compound & symmetry & case & theory & result \\
\hline
TmPaS$_{4}$ & P2/m, no. 10 & - & r2SCAN+rVV10 & m*$_{DOS}$,h 1.7 mₑ; VB effective density of states at 300 K 5.7e+19 per cm³; energy separation between the two highest valence bands 0.50 eV \\
Tl$_{2}$VCl$_{5}$F & I4mm, no. 107 & - & r2SCAN+U+rVV10 & m$_{e}$* 5.00 mₑ \\
HfS & P6$_{3}$/mmc, no. 194 & - & DFT (r2SCAN) & Hf 5d contribution to N(E$_{F}$) in states per eV per Hf atom 0.56; S 3p contribution to N(E$_{F}$) in states per eV per S atom 0.042 \\
FeV2S4 & C2/m & - & DFT (r2SCAN) & mean combined spin moment of each Fe atom and the polarization it induces 3.7 μ_B; mean combined spin moment of each V atom and the polarization it induces 1.85 μ_B \\
Sr$_{2}$RhAu & Amm2, no. 38 & - & DFT (r2SCAN) & ρλ along the worst axis 112 ×10⁻¹⁶ Ω m² \\
Ga2O(PO4) & P-1 & - & DFT (r2SCAN) & electron effective mass m$_{e}$* (10° off the b-axis) 0.70 mₑ; effective electron mass at 7° to the a direction 0.92 mₑ; electron m* at 9° relative to the a–b plane normal 3.8 mₑ \\
ZrGaAl & Pnma & - & DFT (r2SCAN) & imaginary part of the dielectric constant due to interband transitions at 3 eV 18; imaginary part of the dielectric constant due to interband transitions at 5 eV 13 \\
Co$_{3}$InSn$_{5}$ & P6/mmm, no. 191 & Mössbauer hyperfine parameters of 119Sn & DFT (r2SCAN) & mean isomer shift δ with respect to CaSnO$_{3}$ or SnO$_{2}$ 2.14 mm/s \\